According to GGA-PBEsol, a 2D form of ordered Hf0.5Zr0.5Te0.75Se0.75S0.5 (remark: doubtful: it includes the strain energy of another functional's geometry) has an alloy formation energy referenced to the corresponding Hf2Zr2Se3S5 and Hf2Zr2Te5Se3 sheets of 0.698 meV atom⁻¹.